Simulation summary

We ran PBE+D3(BJ) on alarsite (aluminum arsenate) (remark: doubtful) and found that its directional harmonic mean hole mass ⟨1/m_h*⟩⁻¹ is 3.917 m_0. We ran WC on MoNiGe4 [R-3m] (remark: doubtful: it includes the strain energy of another functional's geometry) and found that its formation energy per atom is 0.02 eV/atom. We ran PET-MAD-S 1.6 (machine-learned potential) on ZrTiPt2Si4 [Pm] (+1.5% biaxial strain in the (010) plane) and found that its mean atomic volume is 15.3 Å³/atom. We ran PBEsol on LuVO3 [Imma] and found that its mean atomic volume is 11.0 Å³/atom. When wurtzite GaP [P63mc] (+1.2% uniaxial strain along [11-20]) is calculated with rVV10, the strain energy is 1.171 meV atom⁻¹ and the uniaxial stress σ (positive in tension) is 1.513 GPa. We ran PBE on ordered Cd0.25Zn0.75O [P-43m] and found that its mean atomic volume is 13.5 Å³/atom. Measurements on ZrMn2 (P63/mmc) find a = 5.039, c = 8.25 Å (C14, X-ray diffraction). We ran LDA on C14 ZrMn2 and found that its density is 8.333 g/cm3, its mean nearest-neighbour distance is 2.528 Å, its cell parameter a is 4.806 Å, its unit-cell edge length c is 8.013 Å and its ⟨d_NN⟩ (Zr site, 16-fold coordination) is 2.867 Å. When TiGa [P4/nmm] (on the lattice of TiAl) is calculated with PBEsol (remark: without LO-TO splitting), the highest phonon wavenumber at q = 0 (without LO–TO splitting) is 228 cm-1.